DFT results

PBEsol predicts that vacancy-ordered double perovskite Cs2SnCl6 in #225 (remark: doubtful) has a direction-averaged hole mass mh (harmonic mean) of 1.672 m₀. r²SCAN predicts that Te6O11Br2 in #63 (+3% shear strain between [001] and [010]) has a direction-averaged hole mass mh (harmonic mean) of 1.143 m₀, a strain energy per atom of 1.143 meV/atom and a σ_shear of 0.706 GPa. r2SCAN+D3(BJ) gives GaB5N5P in P3m1 a near-Fermi-level density of states (DOS, window half-width ≈ 0.4 eV) of 0.199 states/eV per atom. PBE gives a two-dimensional structure of CdBr2 (+1.5% biaxial strain in its plane) a VBM depth below vacuum of 7.4 eV. PBE predicts that Ta2Se8I in #97 has an E_form of -0.5 eV/atom. PBEsol predicts that Sn2RuTaO6 in #25 has a net spin moment of 0.1 μ_B/atom. RPBE gives TaMoC2 in #166 a volume per atom of 11 Å^3/atom. PBE gives In2O3 in #60 (+6.75% shear strain between [010] and [100]) a calculated Eg of 0.7 eV. When unstrained In2O3 (Ia-3) is measured, the band gap is 2.72 eV (single crystal, indirect, optical absorption). AM05 predicts that ZrOs in #221 has a near-Fermi-level density of states (DOS, window half-width ≈ 0.2 eV) of 0.202 states/eV per atom and an average band velocity magnitude at EF of 9.461 10⁵ m/s. PBEsol gives Ag3CuNi2Sn2 in Pm (+4.5% shear strain between [100] and [010]) a calculated Eg of 0.0 eV. LDA predicts that ScBN2 in #123 (at 6 GPa) has a volume per atom of 9 Å^3/atom. WC gives TiGeSi in #15 a volume per atom of 15 Å^3/atom. rev-vdW-DF2 gives Zr2MoRu3Si3 in Amm2 (remark: doubtful: the average over energy may be far from the value at the Fermi level itself, and can even change the other way) a near-Fermi-level density of states (DOS, window half-width ≈ 0.2 eV) of 0.587 states/eV per atom. PBE gives CdPbAs2 in P-4m2 an a-axis length of 4.467 Å, a length of lattice vector c of 6.248 Å, a mass density of 6.252 g cm⁻³, an average distance from each atom to its closest neighbor of 2.700 Å, a smallest first-neighbour distance of arsenic of 2.674 Å and a maximum distance from As to its first-shell neighbors of 2.779 Å. PBE gives HfZrO4 in Pc (at 4.5 GPa) an a-axis length of 5.122 Å, a unit cell dimension b of 5.218 Å, a length of lattice vector c of 5.290 Å, a mass density of 7.944 g cm⁻³, an average distance from each atom to its closest neighbor of 2.083 Å and a smallest first-neighbour distance of hafnium of 2.053 Å. PBE predicts that MgZn7S8 in #156 (+3% biaxial strain in the (0001) plane, other dimensions held) has a direction-averaged hole mass mh (harmonic mean) of 0.402 m₀, a strain energy per atom of 16.52 meV/atom and a mean in-plane stress σ∥ (positive = tensile) of 4.195 GPa. LDA predicts that In3P2As in #156 (+1.5% biaxial strain in the (0001) plane) has an out-of-plane strain ε⊥ for the (0001) orientation of -0.922 %. MS2 gives Ge2Ga2S5 in #164 (remark: doubtful: it includes the strain energy of another functional's geometry) an E_form of -0.4 eV/atom. PBEsol gives HfSi2O6 in #15 (remark: doubtful: it includes the strain energy of another functional's geometry) an E_form of -3.0 eV/atom. PBEsol predicts that Ge2InSb3Se8 in #21 (on the lattice of Ge2BiSb3Se8) has an average distance from each atom to its closest neighbor of 2.804 Å and an average In-site bond length (6 nearest neighbors) of 2.812 Å. PBE predicts that a sheet of Sn2TeSSe2 (-0.75% biaxial strain in its plane) has a calculated Eg of 0.0 eV. Stillinger-Weber (force field) gives CdHgTe2 in #156 (P3m1 order with 38% unlike pairs) a volume per atom of 34 Å^3/atom. PBEsol predicts that Ge3Sn in P-6m2 has a volume per atom of 26 Å^3/atom. r²SCAN predicts that AgTl4 in #229 (at 2 GPa) has a volume per atom of 29 Å^3/atom. r²SCAN gives LuHfNO2 in #51 a mass density of 9.942 g cm⁻³, an average distance from each atom to its closest neighbor of 2.072 Å, an a-axis length of 5.903 Å, a unit cell dimension b of 3.823 Å, a length of lattice vector c of 5.912 Å and an average first-shell bond length around the Lu site of 2.163 Å. LAK predicts that ZrPt3Si3Ge in #6 has a near-Fermi-level density of states (DOS, window half-width ≈ 0.2 eV) of 0.409 states/eV per atom. PBE predicts that WVAs2Cl2 in #187 (at 2 GPa) has a near-Fermi-level density of states (DOS, window half-width ≈ 0.2 eV) of 0.597 states/eV per atom. PBEsol gives a two-dimensional structure of SbI3 (-1.6% biaxial strain in its plane) a calculated Eg of 2.2 eV. PBEsol gives AlBN2 in R3m (+0.5% uniaxial strain along [0001]) a mean transverse strain ε_trans of -0.081 %. r²SCAN gives La4FeCoO8 in #65 a highest spin moment of any atom of 3.750 μB. PBEsol predicts that BaSrTi2O6 in #123 (-0.5% uniaxial strain along [001]) has an electron effective mass of 0.56 m₀. r²SCAN predicts that HfTiNbN3 in #65 has a calculated Eg of 0.0 eV.